Fe(110) deposited on MgF2(101), fit 2 by r2SCAN+rVV10 -> minimum distance across the interface d_min 2.09 Å, interfacial dipole energy 0.945 eV
NbGa3(101) deposited on CaO(100), fit 2 by r2SCAN+rVV10 -> minimum distance across the interface d_min 1.90 Å, interfacial dipole energy 2.28 eV
NiAs(10-11) deposited on AlN(10-10), fit 2 by r2SCAN+rVV10 -> minimum distance across the interface d_min 1.94 Å, interfacial dipole energy 0.495 eV
In(101) deposited on ZnFe2O4(111) by r2SCAN+rVV10 -> minimum distance across the interface d_min 2.14 Å, interfacial dipole energy -1.20 eV
P-421c Pd4Se(001) on R-3m BaTiF6(10-10) by r2SCAN+rVV10 -> minimum distance across the interface d_min 2.32 Å, interfacial dipole energy 0.175 eV
LuMg(100) deposited on NaCl(100) by r2SCAN+rVV10 -> minimum distance across the interface d_min 2.84 Å, interfacial dipole energy 1.54 eV
Cr3C2(001) deposited on cubic C(100) by r2SCAN+rVV10 -> minimum distance across the interface d_min 1.49 Å
Ag(111) deposited on SrN2O6(111) by r2SCAN+rVV10 -> minimum distance across the interface d_min 2.49 Å, interfacial dipole energy -0.447 eV